Calculated properties

Q: What does DFT-PBEsol give for Ta substituting for Ru at the Σ5 (310)[001] symmetric tilt grain boundary in RuAl with the CsCl structure (one solute per 0.84 nm² of boundary area) (remark: not checked against measurements)?
A: The segregation energy at the most stable site, relative to a substitutional site in bulk RuAl (negative = favorable segregation) is -1.44 eV.